First-principles data

the dissociation of adsorbed SiH3Cl into adsorbed SiH2Cl and adsorbed H on the Si-terminated (021) surface of C49-TiSi2 (indexed with a < c < b) was studied in r²SCAN+rVV10//rev-vdW-DF2 (remark: not checked against measurements), where its reaction energy for separately adsorbed reactants and products equals -1.17 eV. Li and Hf co-doped wurtzite AlN (2.08% and 4.17% of cation sites, respectively) (no applied stress, one SQS realization with cell contents Al45Hf2LiN48, uniformly poled (one domain)) was studied in GGA-PBEsol (remark: not checked against measurements), where its piezoelectric coefficient e33 equals 1.80 C/m2, its piezoelectric coefficient e31 equals -0.67 C/m2, its piezoelectric coefficient e15 equals -0.33 C/m2 and its effective thin-film piezoelectric coefficient e31,f equals -1.32 C/m2. Within HSE06+rVV10 on r²SCAN+rVV10 geometries, isolated Ir atom on a suspended pristine InSe monolayer (remark: not checked against measurements) is found to have a through-sheet diffusion barrier from the deepest site of 2.29 eV. The reaction O-H* + BCl3 → O-BCl2* + HCl on methyl-terminated amorphous SiO2 with residual OH (2.8 Si-CH3 and 1.4 OH per nm²), a model of SiOCH (1.45 nm² of surface per supercell) was studied in r²SCAN+rVV10 (remark: one patch of a glass that a learned potential made; the slab may have a lower form), where its H–Cl separation at the saddle point for the bond that forms equals 1.55 Å, its B–O separation at the saddle point for the bond that forms equals 1.47 Å, its d_TS(O–H) of the bond cleaved in the reaction equals 1.22 Å, its d_TS(B–Cl) of the bond cleaved in the reaction equals 2.22 Å, its lower bound on ν_imag of the transition state equals 964 cm^-1 and its ZPE(TS) − ZPE(separated reactants) equals -0.10 eV. Within r²SCAN+rVV10 on rev-vdW-DF2 geometries, an ordered monolayer of the amine C10H6F17N (R-NH2 → RNH2*, R = 1H,1H,2H,2H-perfluorodecyl) on (111) face of bare copper (remark: this kind of calculation missed its lab check) is found to have a packing density with the lowest energy per molecule among 2.6, 3.04 and 3.64 of 3.04 molecules/nm². Within harmonic transition-state theory on RPBE//rev-vdW-DF2, the reaction RuCp2* → Ru(Cp)* + (Cp)* on Ru(0001) precovered with 7.5 NH per nm² (slab area 1.59 × 10⁻¹⁴ cm² per cell) (remark: the barrier may be too high, as the path starts above the reactants' lowest state; DFT didn't follow the whole path; may be too fast, as any rise to the separated fragments isn't counted) is found to have a log10 of the reactive uptake coefficient at 300 °C, excluding site blocking by the layer of -32.0. the Sc(NH2)2⁺ + NH2 + 2e⁻ channel in electron ionization of gas-phase Sc(NH2)3 was studied in CCSD(T)//ωB97X-D3(BJ) (remark: not checked against measurements), where its thermochemical onset at 0 K equals 10.30 eV. Within DFT-LDA, monoclinic Hf0.5Zr0.5O2, space group P21/c, with Si substituted on 6.25% of the cation sublattice (on a (001) polar-phase template at -3% epitaxial strain, in its own energetically favored orientation, one Hf15Zr15Si2O64 quasirandom configuration) (remark: not checked against measurements; the monoclinic phase is strongly distorted) is found to have a mean static relative permittivity at constant strain of 18.5, a static ε^S_33 in the film frame, long axis along the normal and twofold axis in the plane of 17.1, a mean electronic dielectric constant of 5.07, a lowest eigenvalue of the clamped static dielectric tensor of 16.4, an ε_2^S (static, ε_1^S ≤ ε_2^S ≤ ε_3^S, principal values) of 17.5 and a largest principal static relative permittivity ε^S of 21.7. Within CCSD(T)//PBE0-D3(BJ), the gas-phase reaction CCl → C + Cl is found to have an enthalpy of bond dissociation at 298 K of 391.7 kJ mol⁻¹. Within harmonic transition-state theory on RPBE//rev-vdW-DF2, Ir–CO bond cleavage in adsorbed Ir(CO), giving Ir* + CO*, on Ir(211) is found to have a log10 of the forward rate coefficient in s⁻¹ at 200 °C of 7.1, a log10 of the forward rate coefficient in s⁻¹ at 300 °C of 8.1, a log10 of the forward rate coefficient in s⁻¹ at 400 °C of 8.8 and a log10 k_b (s⁻¹ per site, unit coverages) at 300 °C of 8.1. C2H5* → C2H4* + H* on Ni/Si-terminated NiSi(111) was studied in r²SCAN+rVV10//rev-vdW-DF2 (remark: not checked against measurements), where its reaction energy for separately adsorbed reactants and products equals -0.29 eV. A Ga atom (bonded to 4 O; 3.14 Å from the defect) at an O vacancy (charge +2; the missing O was bonded to 3 In and 1 Zn; nearest metals Zn at 1.7 Å, In at 2.2 Å, In at 2.3 Å, Ga at 3.1 Å and Ga at 3.3 Å) in amorphous-phase InGaZnO4 was studied in r2SCAN meta-GGA (remark: not checked against measurements; a learned potential made the glass; includes a lasting rearrangement of the glass; without the cell's charged background, about 0.2 eV higher per unit of positive charge; with the core hole its sign may differ), where its initial-state ΔBE(Ga 1s) vs. the Ga mean in the defect-free film equals 0.09 eV and its initial-state gallium 1s core-electron binding energy minus that of the same atom without the defect equals 0.15 eV. Within ωB97M-V//r²SCAN+rVV10, acetone adsorbed on Si(100)-(2×1), with one Cl on each dimer atom (coverage 0.85 per nm², reacted: its O on 1 Si, 1 of its C on 1 Si, inserted into a surface bond, and in the surface 1 Si-Si bond opened) (remark: not checked against measurements; other products may be lower) is found to have a reactive adsorption energy from the gas (negative if exothermic) of -0.92 eV. Within DD-PBE0, F-doped amorphous Ga-Zn-O (one F_O, Ga:Zn = 1:1) (O site, d(O–Ga) = 1.83, 1.88 Å and d(O–Zn) = 1.99 Å in the pristine structure, E_F = E_CBM, chemical potentials from ½F2 and ½O2) (remark: a learned potential made the glass; not checked against measurements; one site in one model) is found to have an E_form, charge state +1 of 0.83 eV. the gas-phase ion-pair formation e⁻ + Ru(MeCp)2 → Ru(MeCp)⁺ + MeCp⁻ + e⁻ was studied in B2GP-PLYP-D3(BJ)//ωB97X-D3(BJ) (remark: not checked against measurements), where its thermochemical onset at 0 K equals 10.06 eV. an unsupported 8-cation-layer Hf0.5Zr0.5O2 (001) slab cleaved from the tetragonal P42/nmc phase (indexed on a 3.6 × 3.6 × 5.2 Å cell, Hf and Zr in alternate planes, in-plane lattice relaxed, with areas as cut, bare) was studied in r²SCAN+rVV10 (remark: not checked against measurements; the film left that phase as it relaxed, and what it became depends on the search), where its surface excess energy per unit area relative to the parent crystal, averaged over both sides equals 1.230 J/m2, its relative energy with the bulk monoclinic (P21/c) phase set to zero equals 340.5 meV per cation and its absolute electrostatic potential energy difference between the vacuum regions on either side of the slab equals 0.01 eV.